{"compound": "β-phase Si₃N₄ (0001) surface with areal densities of 6.0 NH₂/nm² and 6.0 NH/nm²", "system": "band of the Si-N stretch of NH2 bonded to Hf and Si (the lower in wavenumber of 2 such; 2 modes per cell) at the reacting site before the step N-HfCl2(NH2)* + NH3 → N-HfCl(NH2)2* + HCl (earlier: HfCl4 binds at N-H and loses Cl as HCl, then NH3 replaces the grafted group's Cl with NH2, releasing HCl), 1.5 nm² cell", "method": "r2SCAN+rVV10", "remark": "such values missed their lab check in r2SCAN+rVV10; less sure, as it couples to atoms that were held", "harmonic freq. (intensity-weighted avg.) [1/cm]": 772, "harmonic frequency ω of the deuterated analog (D for H) [1/cm]": 741}
{"compound": "surface-hydroxylated α-Al₂O₃(0001) with bridge-bonded OH at an areal density of 15.3 nm⁻²", "system": "band of the symmetric C-H stretch of CH3 bonded to Al (5 modes per cell) at the reacting site after the step O-SiMe3* + Al2Me6 → O-Al2Me5* + SiMe4 (earlier: SiMe3(NMe2) binds at O-H and loses NMe2 as HNMe2), 1.4 nm² cell", "method": "r2SCAN+rVV10", "remark": "such values missed their lab check in r2SCAN+rVV10; the product may have lower forms", "harmonic freq. (intensity-weighted avg.) [1/cm]": 2971, "band position with Morse anharmonic correction [1/cm]": 2842, "harmonic frequency ω of the deuterated analog (D for H) [1/cm]": 2134}